With TASK, we obtain for an O vacancy with added H and F near the interface of nitrided SiO2 on the polar faces of 4H-SiC (0.9 Å into the amorphous SiO2 from interface 1, the Si face, (0001), of 4H-SiC against nitrided SiO2) (remark: one site in one model; shallow levels aren't counted) a stable charge with the Fermi level at the VBM of 4H-SiC of 2 e and a stable charge with the Fermi level at the CBM of 4H-SiC of 0.00 e.